{"compound": "RbPbPO₄", "space_group": "No. 11", "method": "DFT (r2SCAN)", "hole eff. mass (b direction) [m₀]": 2.1, "hole effective mass at 3° from the a axis [m₀]": 2.6, "hole mass 3° off the ab-plane normal [m₀]": 38}
{"compound": "Bi₂GaAlO₆", "space_group": "No. 14", "method": "DFT (r2SCAN)", "hole mass 2° off the ab-plane normal [m₀]": 1.1, "hole eff. mass (b direction) [m₀]": 1.2, "hole effective mass at 2° from the a axis [m₀]": 4.2}